- InBr + H3Si–SiH3 insertion reaction: CCSD(T) at the basis limit ΔE‡_ins 200.20 kJ/mol, ΔE_rxn 17.52 kJ/mol, singlet–triplet splitting of the attacking species 317.44 kJ/mol
- Σ13(510) Mo grain boundary with C substituted at the tight site: r²SCAN (our DFT code, on a learned potential's structure, coarse mesh) grain boundary segregation energy per defect -1.30 eV, interfacial energy of the grain boundary 1.13 J m⁻²
- W Σ19(116) GB with B_i at site 2: HSE06 (our DFT code, on a learned potential's structure, mesh ang: 32) grain boundary segregation energy per defect -4.10 eV, interfacial energy of the grain boundary 0.87 J m⁻²
- P hopping along O-Si⁴⁺-O in amorphous SiO2, model A (around 100: Si-O-Si 144° and 140°): DFT-HSE06 formation energy with respect to the atom in crystalline silicon 3.84 eV
- oxygen on a monolayer of Rh on Ru(0001) at +4% strain: HSE06 (our DFT code, free layers: 2, k points: 12, layers: 4) O adsorption energy at 1/4 ML coverage -1.87 eV, adsorption-induced work-function shift ΔΦ at θ = 1/4 ML 0.56 eV
- Σ = 3 (112) boundary in tungsten with Si_W at the site of small free volume: r²SCAN (VASP, on a learned potential's structure, cutoff ev: 450, mesh ang: 32, semicore: True) grain boundary segregation energy per defect -0.27 eV, interfacial energy of the grain boundary 0.5 J m⁻²
- oxygen on Ni(111) at -3% strain: the mean of r²SCAN and BEEF-vdW O adsorption energy at 1/4 ML coverage -2.22 eV, E_ads(O) from 1/4 to 1/2 ML -1.02 eV, differential O adsorption energy from 1/2 to 1 ML 0.67 eV, adsorption-induced work-function shift ΔΦ at θ = 1/4 ML 0.95 eV, ν(O–surface) at 1/4 ML coverage 534 cm-1, swap energy of the two topmost layers of the oxygen-covered surface 0.00 eV/atom
- phosphorus incorporated in the film on the silicon site surrounded by 4 cobalt and 2 silicon atoms (site 2) in sample 1 of silicon contacted with amorphous Co0.50Si0.50: r²SCAN (VASP, unrelaxed, k points: 4) impurity segregation energy from the bulk -0.13 eV, shift in the Schottky barrier for electrons -0.04 eV